1. TiEuPrO₄ (space group Pc, monoclinic): r2SCAN+U density 6.92 g/cm³
2. Hf2NbFe (space group R-3m): r²SCAN formation energy -0.03 eV/atom
3. La2I3Br2 (space group P21/m): r2SCAN+D4 (remark: the magnetic order is undecided) maximum local magnetic moment 0.19 Bohr magnetons, μ_0M_s 0.00 T, energy gain of the FM state over the most stable alternative spin configuration -1 meV per magnetic atom
4. Nb₂S₅ (space group R-3m, rhombohedral): r2SCAN+rVV10 (remark: the magnetic order is undecided) net magnetic moment μ 0.00 Bohr magnetons per atom
5. Au₂Ca₅O₈ (space group P-1, triclinic), spin-paired calculation: r²SCAN average volume per atom 14.5 Å³ per atom
6. Y2Mn2O5 (space group I4/mmm): r2SCAN+U maximum local magnetic moment 4.06 Bohr magnetons, μ_0M_s 0.00 T, energy gain of the FM state over the most stable alternative spin configuration -89 meV per magnetic atom
7. SnP₂S₇ (space group C2, monoclinic): r2SCAN+rVV10 density 2.55 g/cm³, ΔE vs. competing phases 34 meV per atom, cohesive energy 3.51 eV/atom
8. WAl₂N₄ (space group Cmmm, orthorhombic): r²SCAN net magnetic moment μ 0.00 Bohr magnetons per atom
9. Mo₂MgO₄ (space group I-4m2, tetragonal): HSE calculated E_gap 1.89 eV
10. Al₃CO₂ (space group P1, triclinic): r2SCAN+rVV10 average volume per atom 10.4 Å³ per atom
11. Ga₂Sb₂S(11-22) slab (space group P-6m2, hexagonal): r2SCAN+rVV10 (remark: perhaps lowered by a distortion) surface energy γ 0.26 J/m²
12. BF₃·HF (space group P-1, triclinic): r2SCAN+rVV10 density 2.23 g/cm³, ΔE vs. competing phases 26 meV per atom, cohesive energy 4.54 eV/atom